## 4H-SiC, vanadium replacing Si, 4H polytype, quasicubic silicon site, +1 charge state, defect density 1 × 10²⁰ cm⁻³, relaxation time approximation at 300 K without phonon-electron scattering
r²SCAN + T-matrix and Boltzmann transport results
remark: this method missed its lab check on dopants that give free carriers; the defect's scattering is probably a little low
frequency below which phonons contribute 50% of κ_L: 3.5 THz
phonon MFP at 50% thermal conductivity accumulation: 1100 nm